| formula | symmetry | case | functional | remark | result |
|---|---|---|---|---|---|
| BaCu2O5Y | P4/mmm, tetragonal | ε_biax = -1.5% in the (001) plane | r²SCAN | doubtful | energy relative to the unstrained cell 6.733 meV/atom |
| CaSrHf2O6 | Pmm2 | - | MACE-MPA-0 (machine-learned potential) | - | bulk modulus 138 GPa |